Calculated properties

Compound, Space group, Case, Theory, Remark, Result
free-standing (100) slab of antipolar orthorhombic (Pbca) ZrO₂ with 6 cation layers, -, "indexing cell 10.1 Å × 5.3 Å × 5.1 Å, H₂O uptake of 3 per 27 Å² per side", PBEsol on r2SCAN+rVV10 geometries, the same calculation in r2SCAN+rVV10 missed its lab check, "E_surf (mean of both faces, relative to the crystal and free H2O at 0 K) -0.54 J/m²; energy of adsorption on the initially bare film, per H₂O (negative when energetically favoured) -1.263 eV"
unsupported 8-cation-layer (011) slab cleaved from ferroelectric o-Hf₀.₅Zr₀.₅O₂ (Pca21), -, "polar axis c, Hf and Zr in alternate planes, at +3% biaxial strain, with 1 × (OH⁻ added on the positive face and H⁺ added on the negative face) per 40 Å² cell", r2SCAN+rVV10, not checked against measurements, "E_surf (mean of both faces, relative to the equally strained crystal and free H2O at 0 K) 1.41 J/m²; energy relative to the bulk monoclinic (P21/c) phase without strain and free H2O at 0 K 540.5 meV per cation; ΔE_bulk of the parent crystal at the same strain vs. the strain-free m-phase (P21/c) 103.9 meV per cation"
isolated MgO(110) slab of 10 cation planes built from the B1 (Fm-3m) phase, -, "2×2 cell, with 2 × (O replaced by 2 F) on each face per 50 Å² cell", LDA on r2SCAN+rVV10 geometries, not checked against measurements, "E_surf (mean of both faces, relative to the crystal and free HF and H2O at 0 K) 0.15 J/m²; energy relative to the bulk rock salt (Fm-3m) phase and free HF and H2O at 0 K 23.5 meV per cation; reaction energy relative to the bare film per O replaced by 2 F, consuming HF and releasing H₂O (negative if favorable) -3.712 eV; absolute value of the vacuum-level discontinuity across the film 0.00 eV"
unsupported (110) nanosheet comprising 8 cationic layers of t-HfO₂ (P42/nmc), -, "indices referred to a 3.6 × 3.6 × 5.2 Å cell, in-plane lattice parameters optimized, as-cut areas used, clean surfaces", LDA on r2SCAN+rVV10 geometries, not checked against measurements, E_surf (mean of both faces) 1.96 J/m²; energy above the bulk monoclinic (P21/c) polymorph 512.5 meV per cation; energy of the parent bulk crystal relative to the bulk monoclinic (P21/c) phase 114.6 meV per cation; absolute value of the vacuum-level discontinuity across the film 0.01 eV
a free-standing (101) film of 6 cation layers cut from rutile (P42/mnm) SnO2, -, with 1 × (O added as a peroxide) on each face per 27 Å² cell, r2SCAN+rVV10, not checked against measurements, "E_surf (mean of both faces, relative to the crystal and free O2 at 0 K) 2.37 J/m²; energy above the bulk rutile polymorph (P42/mnm) plus free O₂ at 0 K 670.9 meV per cation; energy to add oxygen from O₂ to the adsorbate-free film as peroxide, per added atom (negative if downhill) 0.747 eV; absolute value of the vacuum-level discontinuity across the film 0.00 eV; ionisation potential shift relative to the clean slab (measured from the bulk valence band maximum, averaged over the two faces) 0.86 eV"
free-standing β-Ga₂O₃ (2̄01) slab (C2/m phase) with 6 cation layers, -, "indexed on a 12.2 × 3.0 × 5.8 Å cell, 2×1 cell, with 1 × (3 O replaced by 2 N) on each face per 45 Å² cell", r2SCAN on r2SCAN+rVV10 geometries, not checked against measurements, "E_surf (mean of both faces, relative to the crystal and free NH3 and H2O at 0 K) 2.44 J/m²; energy relative to the bulk β (C2/m) phase and free NH3 and H2O at 0 K 568.7 meV per cation; total energy change from the clean film per replacement of 3 O by 2 N, with NH₃ uptake and H₂O release (exothermic if negative) 3.802 eV; absolute value of the vacuum-level discontinuity across the film 0.00 eV"
Ni₂Al₃, P3̄m1, "(0001)-oriented surface, outer planes as cut: Al/Ni/Al/Ni at depths of 0.0/1.0/1.7/2.4 Å, axes: 4.0 × 4.0 × 4.9 Å", r2SCAN+rVV10//rev-vdW-DF2, not checked against measurements, E_surf 2.05 J/m²
Ru (ruthenium metal), P6₃/mmc, "(202̄1)-oriented surface, vicinal surface without reconstruction, (101̄0) terraces ending in two closely spaced planes, edge termination ranked second in stability by PBEsol, whose most undercoordinated atom is 6-coordinate Ru", RPBE on rescaled PBEsol geometries, not checked against measurements, E_surf 3.02 J/m²
unsupported (001) thin film of I41/amd anatase TiO₂ with a thickness of 6 metal-atom layers, -, "2×2 cell, with 1 × (3 O replaced by 2 N) on each face per 57 Å² cell", r2SCAN+rVV10, not checked against measurements, "E_surf (mean of both faces, relative to the crystal and free NH3 and H2O at 0 K) 2.65 J/m²; total energy change from the clean film per replacement of 3 O by 2 N, with NH₃ uptake and H₂O release (exothermic if negative) 4.603 eV; absolute value of the vacuum-level discontinuity across the film 0.00 eV; ionisation potential shift relative to the clean slab (measured from the bulk valence band maximum, averaged over the two faces) 0.06 eV"
PtSi (platinum monosilicide), Pnma, "(100)-oriented surface, outer planes as cut: Si/Si/Pt/Pt at depths of 0.0/0.8/1.8/1.9 Å, axes: 5.7 × 3.6 × 6.0 Å", rev-vdW-DF2, not checked against measurements, E_surf (at mid-range chemical potentials) 1.74 J/m²; E_surf (Si-poor limit) 1.94 J/m²; E_surf (Si-rich limit) 1.55 J/m²
10-cation-layer free-standing (112̄0) slab of hexagonal wurtzite GaN (P63mc), -, 3 H₂O adsorbed on each surface per 29 Å² cell, PBEsol on r2SCAN+rVV10 geometries, the same calculation in r2SCAN+rVV10 missed its lab check, "E_surf (mean of both faces, relative to the crystal and free H2O at 0 K) -1.09 J/m²; energy of adsorption on the initially bare film, per H₂O (negative when energetically favoured) -1.757 eV"
RhSi (rhodium monosilicide), Pnma, "(201)-oriented surface, outer planes as cut: RhSi/RhSi/Rh/Si at depths of 0.0/1.0/1.3/1.6 Å, axes: 5.6 × 3.1 × 6.4 Å", RPBE//rev-vdW-DF2, not checked against measurements, E_surf 1.99 J/m²
IrSi (iridium monosilicide), Pnma, "(102)-oriented surface, outer planes as cut: Si/Ir/Si/Si at depths of 0.0/0.3/0.4/0.7 Å, axes: 5.6 × 3.3 × 6.3 Å", optB88-vdW//rev-vdW-DF2, not checked against measurements, E_surf (at mid-range chemical potentials) 2.18 J/m²
a free-standing (10-10) film of 6 cation layers cut from wurtzite (P63mc) ZnO, -, "2×1 cell, with 1 × (O replaced by 2 Cl) on each face per 34 Å² cell", one-shot HSE06 on r2SCAN+rVV10 orbitals and geometries, not checked against measurements, "E_surf (mean of both faces, relative to the crystal and free HCl and H2O at 0 K) -0.03 J/m²; energy relative to the bulk wurtzite (P63mc) phase and free HCl and H2O at 0 K -4.9 meV per cation; reaction energy relative to the bare film per O replaced by 2 Cl, consuming HCl and releasing H₂O (negative if favorable) -2.174 eV; ionisation potential shift relative to the clean slab (measured from the bulk valence band maximum, averaged over the two faces) 0.89 eV"
Al₃Ta (tantalum trialuminide), I4/mmm, "(112)-oriented surface, axes: 3.8 × 3.8 × 8.6 Å", RPBE//rev-vdW-DF2, not checked against measurements, E_surf 1.49 J/m²
TiN (titanium mononitride), Fm3̄m, "(153)-oriented surface, unreconstructed, vicinal to N-ended (111), second lowest-energy edge termination in PBEsol at midway chemical potentials, whose least coordinated atom is N with 2 neighbours, stoichiometric", RPBE on rescaled PBEsol geometries, "not checked against measurements; a single point with large forces left, so relaxing it would change the energy; may include a rearrangement that the flat terrace's cell can't make", E_surf (chemical potentials midway between the pure elements' limits) 3.03 J/m²
Mo₃Al, Pm3̄n, "(211)-oriented surface, outer planes as cut: Mo2/Mo2/Al2Mo2/Mo2 at depths of 0.0/1.0/1.5/2.0 Å", r2SCAN+rVV10//rev-vdW-DF2, not checked against measurements, E_surf (at mid-range chemical potentials) 3.73 J/m²